{"formula": "LaMnRuP2", "sg": "F222", "xc": "vdW-DF2", "calculated bandgap [eV]": 0.00}
{"formula": "MnCo₄Al₅", "sg": "P4/mmm, #123", "xc": "optPBE-vdW", "calculated bandgap [eV]": 0.00}
{"formula": "TiFe₂Al", "sg": "P4/mmm, #123", "case": "-2.25% biaxial strain in the (100) plane", "xc": "PBEsol", "total magnetic moment per atom [μB per atom]": 0.14, "expt.": "unstrained TiFe2Al (phase not stated): saturation moment per atom 0.0275 μB (4.2 K)"}
{"formula": "Pb₅CdSe₃Te₃", "sg": "P3m1, #156", "case": "-1.5% biaxial strain in the (11-20) plane", "xc": "HSE06", "out-of-plane strain normal to (112̄0) [%]": 1.804}